HSE06 run on Tb3ZrAs4 [Cmmm] finished: net magnetization = 2.3 μB/atom
r2SCAN+D3(BJ) run on VSn4Te10 [P-3m1] (remark: doubtful: it relaxed to a cell whose proportions differ from the given one's by over 8%) finished: net magnetization = 0.1 μB/atom